First-principles data

[DFT-r2SCAN] Ni₂Al₃ (space group P3̄m1), self-supporting film (orientation (101̄0), thickness 0.76 nm), atomic layers: 7, termination: Al on both faces (remark: not checked against measurements): energy per atom relative to the bulk crystal at 0 K (excess atoms referenced to Al metal) = 0.353 eV atom⁻¹, excess energy per unit nominal surface area at 0 K with metallic aluminum as the reference for surplus atoms = 1.60 J m-2
[DFT-r2SCAN] Ir (space group Fm3̄m), decohesion at a (111) layer of bismuth atoms substituting for iridium, 3.91 Bi atoms/nm² (1 per 4 primitive surface cells), charge-neutral supercell, cleaved between atomic layers 2.22 Å apart: rigid decohesion energy at an opening of 0.25 Å = 0.406 J m-2, rigid decohesion energy at an opening of 0.45 Å = 0.989 J m-2, rigid decohesion energy at an opening of 0.65 Å = 1.572 J m-2, rigid decohesion energy at an opening of 0.9 Å = 2.189 J m-2, rigid decohesion energy at an opening of 1.4 Å = 2.997 J m-2, rigid decohesion energy at an opening of 2.2 Å = 3.527 J m-2
[DFT-r2SCAN] amorphous Ga₂O₃, O atom (bonded to 3 Ga; 2.68 Å from the defect) (the lower in shift of 2 such) at an O vacancy with one H 2.5 Å away (charge -1; as H on metal; the missing O was bonded to 3 Ga; the metals nearest to the vacant site are Ga at 1.1 Å, Ga at 1.6 Å, Ga at 2.5 Å, Ga at 3.1 Å and Ga at 3.4 Å) (remark: not checked against measurements; a learned potential made the glass; metals trap two of the electrons; without the cell's charged background, about 0.2 eV higher per unit of positive charge; with the core hole its sign may differ): O 1s BE shift (initial state only) vs. mean O BE of the defect-free film = -0.36 eV, O 1s binding energy shift without final-state effects, relative to the same atom in the absence of the defect = -0.57 eV
[LAK on r2SCAN geometries] amorphous indium gallium oxide with an atomic In:Ga ratio of 1:2, O atom (bonded to 2 In and 1 Ga; 2.90 Å from the defect) at an O vacancy holding one H (charge +1; as H on metal; the missing O was bonded to 2 In and 1 Ga; nearest metals Ga at 1.7 Å, In at 2.1 Å, In at 2.3 Å, Ga at 3.4 Å and Ga at 3.5 Å) (remark: such values missed their lab check; a learned potential made the glass): ¹⁷O quadrupolar coupling constant C_Q = 4.30 MHz
[DFT-r2SCAN] amorphous In-Ga-Zn oxide (In:Ga:Zn = 2:1:3), O atom (bonded to 2 In, 1 Ga and 1 Zn; 3.66 Å from the defect) at interstitial H (charge -1; as H on metal; nearest metals Zn at 1.7 Å, Zn at 1.9 Å, Zn at 2.5 Å, Zn at 2.8 Å and Zn at 3.1 Å) (remark: not checked against measurements; a learned potential made the glass; usually not the lowest form at this charge; includes a lasting rearrangement of the glass; without the cell's charged background, about 0.2 eV higher per unit of positive charge; with the core hole its sign may differ): O 1s BE shift (initial state only) vs. mean O BE of the defect-free film = -0.08 eV, O 1s binding energy shift without final-state effects, relative to the same atom in the absence of the defect = -0.13 eV
[rev-vdW-DF2] adlayer of chd on Al/Ru-terminated RuAl(110), 1.77 nm² cell, chd: 1,3-cyclohexadiene (remark: not checked against measurements): average E_ads at 0.6 adsorbates/nm², negative for exothermic adsorption = -2.12 eV, average E_ads at 1.1 adsorbates/nm², negative for exothermic adsorption = -2.16 eV, average E_ads at 1.7 adsorbates/nm², negative for exothermic adsorption = -2.15 eV, average E_ads at 2.3 adsorbates/nm², negative for exothermic adsorption = -2.16 eV, average E_ads at 3.4 adsorbates/nm², negative for exothermic adsorption = -1.49 eV, average E_ads at 3.9 adsorbates/nm², negative for exothermic adsorption = -1.29 eV
[ωB97M-V//ωB97X-D3(BJ)] the gas-phase abstraction Pt(CH3)2(cod) + O → Pt(cyclo[CH2CH2CHCHCH2CHCHCH])(CH3)2 + OH, cod: 1,5-cyclooctadiene (remark: this method missed its lab check on transition metals' reaction enthalpies): enthalpy of reaction at 298 K = -56.0 kJ/mol, Gibbs free energy of reaction at 100 °C and 1 bar = -70.3 kJ/mol, Gibbs free energy of reaction at 200 °C and 1 bar = -74.4 kJ/mol, Gibbs free energy of reaction at 300 °C and 1 bar = -78.5 kJ/mol, Gibbs free energy of reaction at 400 °C and 1 bar = -82.7 kJ/mol
[HSE06 on r2SCAN geometries] MgZnO2 (Pmc21) with Al on 6.25% of the Zn sites (1.3×10²¹ cm⁻³), ordered alloy, periodic array of neutral dopants, at the undoped r2SCAN lattice, no spin-orbit coupling (remark: this method missed its lab check): optical effective mass along a of the undoped host in the rigid-band approximation at the same electron concentration = 0.480 m0, rigid-band optical effective mass of the undoped host along the b axis at the same electron density = 0.496 m0, m*_opt ∥ c (undoped host, rigid bands, same n) = 0.488 m0
[DFT-HSE06] normal spinel MgAl₂O₄, Er replacing Mg, μ_i = μ_i(pure element) for every species (remark: the guest's 4f shell is frozen; not checked against measurements): formation energy for E_F in the middle of the band gap = -0.45 eV, lowest-formation-energy charge state at midgap = 1 e, defect formation energy ΔH_D,q (q = +1, E_F = E_V) = -4.04 eV
[RPBE on r2SCAN geometries] Si substituted at the Ta position in non-crystalline Ta₃₉Al₁₄N₄₇, arithmetic mean over sites (remark: not checked against measurements; a learned potential made the glass; some hops don't start from their lowest state; only 2 sites gave a value; sites were chosen for an easy hop of the host's atom): impurity–vacancy binding energy with a neighboring V_Ta (positive values mean attraction) = 0.06 eV, ΔE_a vs Ta self-diffusion, vacancy hop (barrier difference − binding) = -0.53 eV
[DFT-HSE06] oxygen vacancy near the Al₂O₃/Si(001) interface, 0.5 Å into the amorphous Al2O3 from interface 2, the lower (001) face of Si against Al2O3, total charge +1, reaction: H in the O vacancy → the vacancy + H on a nearby anion (remark: one path at one site in one model; not checked against measurements): activation energy of the forward reaction = 1.50 eV
[r2SCAN+rVV10] bare Pd(111), surface Pd atom (bonded to H and 9 Pd; level with the adsorbate-free surface's top heavy atom; one of 3 alike) beside reacted SiHMe3 (split into C3H9Si (on Pd) and H (on Pd)), coverage 0.95 per nm² (remark: other products may be lower): d_Pd-H = 1.79 angstrom, minimum bond distance r_min(Pd–Pd) = 2.73 angstrom, maximum Pd–Pd bond length = 2.81 angstrom
[DFT-r2SCAN] Ru (space group Fm-3m), in uniaxial strain normal to (100), lateral lattice held (remark: run without spin, though a magnetic state lies lower at the highest stress; past the first instability in r2SCAN): energy relative to the unstrained structure at 9% tensile strain = 143.4 meV atom⁻¹, energy relative to the unstrained structure at 12% tensile strain = 241.9 meV atom⁻¹, energy relative to the unstrained structure at 15% tensile strain = 357.6 meV atom⁻¹, energy relative to the unstrained structure at 18% tensile strain = 486.2 meV atom⁻¹, energy relative to the unstrained structure at 21% tensile strain = 623.8 meV atom⁻¹, energy relative to the unstrained structure at 24% tensile strain = 766.2 meV atom⁻¹
[DFT-HSE06] SiO2 on GaN(1-100), Si atom (bonded to 2 O at 1.60 to 1.61 Å, 1 N at 1.84 Å and 1 Si at 2.48 Å; 1.5 Å from the defect's centre; 0.9 Å into the amorphous SiO2 from the interface) at an O vacancy (charge 0; 1.4 Å into the amorphous SiO2 from the interface) in a stack (remark: one small model of the interface): net charge on Si from ground-state IAO population analysis = 1.34 e
[DD-r2SCAN] C (space group Fd3̄m), substitutional Ag impurity, overall spin moment 2 μB when the defect charge is +1, 3 μB when it is 0 (remark: the spin is unsure): trap level E_t − E_v (+/0) = 1.54 eV, trap depth E_c − E_t (+/0) = 4.04 eV
[rev-vdW-DF2 on r2SCAN+rVV10 geometries] a-WO₃, reaction W-O + H2 → W-H + H-O of one molecule with one W-O bond, representative W–O bond, 1.69 Å long, attacked W 5-coordinated by O, leaving O 1-coordinated by W (remark: not checked against measurements; a learned potential made the glass; its cells are open ones, with large voids; the search is unsure in glasses with a metal): energy of the molecular precursor state relative to the gas-phase molecule plus the empty glass = -0.05 eV
[DFT-r2SCAN] an extra O atom in amorphous W2N, mean over cells, without zero-point energy (remark: not checked against measurements; a site's energy may be too low, if the glass itself settled; a cell of the glass isn't fully settled; a most stable site has a host atom moved to another place, and a lower one may have been missed; the glass itself settled at a site, which makes this unsure; a learned potential made the glass): solution energy E_sol at the lowest-energy site (per atom, referenced to triplet O₂ gas) = -3.46 eV
[r2SCAN-D4//ωB97X-D3(BJ)] gaseous VH(NHMe)3, name: hydridotris(methylamido)vanadium (remark: not checked against measurements): IE_v = 6.67 eV, adiabatic ionization potential = 6.05 eV, EA_ad = 0.58 eV, vertical photodetachment energy of the anion = 1.07 eV
[LAK ΔSCF on r2SCAN geometries] amorphous indium gallium oxide with an atomic In:Ga ratio of 2:1, In atom (neighbours O at 1.99, 2.04, 2.08 and 2.14 Å; nearest metal Ga at 3.19 Å; 2.4 Å from the defect) at an O vacancy (charge +2; the missing O was bonded to 2 In and 1 Ga; nearest metals Ga at 2.1 Å, In at 2.3 Å, In at 2.4 Å, In at 3.4 Å and In at 3.6 Å) (remark: not checked against measurements; a learned potential made the glass; without the cell's charged background, about 0.2 eV higher per unit of positive charge): In 3d XPS binding energy shift vs. the mean over In atoms in the defect-free film = 0.16 eV
[DFT-r2SCAN] non-crystalline In–Ga–Zn oxide with [In]:[Ga]:[Zn] = 3:1:1, Ga atom (bonded to 4 O; 3.79 Å from the defect) at an O vacancy with one H 2.9 Å away (charge -1; as H on metal; the missing O was bonded to 2 In, 1 Ga and 1 Zn; the metals nearest to the vacant site are Ga at 1.4 Å, In at 2.0 Å, In at 2.2 Å, Zn at 2.4 Å and Ga at 3.2 Å) (remark: such values missed their lab check; a learned potential made the glass; the structure isn't a minimum in HSE06; it may ionize in a larger cell; metals trap two of the electrons, and in HSE06 such forms are almost never as stable as charge +1): quadrupole interaction constant C_Q of the ⁷¹Ga nucleus = -11.8 MHz, η_Q = 0.48
[BEEF-vdW on rev-vdW-DF2 geometries] bare wurtzite ZnO(10-10), ordered monolayer of the alcohol C18H38O (R-OH → RO* + H*, R = octadecyl, H* on a surface anion), 4.47 molecules per nm², 3 per cell (remark: not checked against measurements; protons moved, so the layer isn't quite the equation's product): reaction energy per molecule relative to the uncoated surface and gas-phase molecules (negative = favorable) = -2.20 eV
[r2SCAN ΔSCF on r2SCAN+rVV10 geometries] clean TiN(100) surface, C atom (bonded to H and 2 C, and to Ti of the surface) of intact adsorbed MgCp2, surface coverage 0.86 nm⁻² (remark: its lab check passed, but had no case like this; partly dissociated, with a bond stretched by over 18%): C 1s binding energy (referenced to the Fermi level, calibrated to one measured line) = 284.85 eV
[HSE06 on r2SCAN geometries] amorphous indium zinc oxide with an atomic In:Zn ratio of 5:1, O atom (bonded to 2 In and 2 Zn; 1.72 Å from the defect) at an O vacancy (charge +2; the missing O was bonded to 3 In and 1 Zn; nearest metals Zn at 1.3 Å, In at 2.3 Å, In at 2.4 Å, In at 2.9 Å and Zn at 3.2 Å) (remark: such values missed their lab check; a learned potential made the glass; includes a lasting rearrangement of the glass): ¹⁷O quadrupolar coupling constant C_Q = 2.51 MHz
[TASK on r2SCAN geometries] GaSb (F-43m) with Si on 1.56% of the Ga sites (2.7×10²⁰ cm⁻³), periodic array of neutral dopants, at the undoped r2SCAN+rVV10 lattice, no spin-orbit coupling (remark: not checked against measurements): scattering potential of the dopant for conduction electrons (product of cell volume and r.m.s. matrix element, wave vector change 0.89 Å⁻¹, 0.18 eV from the band edge) = 140 eV Å³